Calculated properties

formula	space group	theory	remark	mixing energy relative to KCl and KF in the Fm-3m structure [meV/atom]
K4Cl3F	Pm-3m	LDA	doubtful: it includes the strain energy of another functional's geometry	77.48